First-principles data

Sc2GaAlO6 in P-6m2, -1% biaxial strain in the (0001) plane by r2SCAN -> calculated direct band gap 4.228 eV